Simulation summary

[r2SCAN molecular dynamics] surface-fluorinated bixbyite In2O3(111), 3.4 bridging F nm⁻², recoil ejection of F from the surface, single trajectory, 9.617 eV given to the F on top of the slab (2 F-In bonds to the surface), directed 50° off the outward normal along a random unobstructed azimuth, 1.78 nm² lateral cell, 0 K: upward displacement of the F atom at 8.27 fs = 0.52 Å, upward displacement of the F atom at 16.97 fs = 1.01 Å, upward displacement of the F atom at 28.74 fs = 1.54 Å, upward displacement of the F atom at 41.97 fs = 2.02 Å, upward displacement of the F atom at 58.73 fs = 2.54 Å
[r2SCAN molecular dynamics] Mo(110), with half a layer of O in threefold hollows (2×1), then modified (added F: 3.6 per nm²), recoil ejection of F from the surface, one trajectory with 5.296 eV imparted along the outward normal to the topmost atom, F, held to the surface by 3 F-Mo bonds, 1.12 nm² surface cell at 0 K: upward displacement of the F atom at 7.57 fs = 0.54 Å, upward displacement of the F atom at 16.35 fs = 1.07 Å, upward displacement of the F atom at 25.29 fs = 1.51 Å, upward displacement of the F atom at 38.72 fs = 2.04 Å, upward displacement of the F atom at 54.82 fs = 2.57 Å
[r2SCAN molecular dynamics] hydroxylated monoclinic HfO2(-111) (2.3 terminal and 2.3 bridging OH per nm²) with OH replaced by F at 3.1 per nm², recoil ejection of F from the surface, T = 0 K, cell area A = 1.31 nm², E_recoil = 7.957 eV, outward and ⊥ surface, F bound to 2 substrate Hf atoms, height −0.81 Å relative to the topmost atom, single trajectory: upward displacement of the F atom at 6.11 fs = 0.54 Å, upward displacement of the F atom at 12.77 fs = 1.07 Å, upward displacement of the F atom at 18.91 fs = 1.52 Å, upward displacement of the F atom at 27.07 fs = 2.05 Å, upward displacement of the F atom at 35.97 fs = 2.58 Å, upward displacement of the F atom at 44.97 fs = 3.08 Å
[r2SCAN molecular dynamics] initially clean Al(110) with 4.4 F atoms added per nm², recoil ejection of F from the surface, outermost F atom with 1 F-Al bond to the surface, 8.506 eV recoil along the outward surface normal, 0.90 nm² cell, 0 K, single trajectory: upward displacement of the F atom at 6.01 fs = 0.54 Å, upward displacement of the F atom at 13.02 fs = 1.06 Å, upward displacement of the F atom at 20.02 fs = 1.50 Å, upward displacement of the F atom at 30.24 fs = 2.02 Å, upward displacement of the F atom at 42.34 fs = 2.53 Å, upward displacement of the F atom at 55.81 fs = 3.03 Å